Computed values

[r2SCAN+rVV10] α-cristobalite SiO2(101) with 4.9 single silanols per nm², band of the scissor of OH2 bonded to Mg (one mode per cell) at the reacting site before the step Mg-O-H* + HfCl4 → Mg-O-HfCl3* + HCl (earlier: MgCp2 binds at O-H and loses Cp as CpH, then H2O replaces the grafted group's Cp with OH, releasing CpH), 1.6 nm² cell (remark: not checked against measurements; other bonds also changed, which the equation doesn't show): infrared band strength per cell for out-of-plane polarisation = 14 km/mol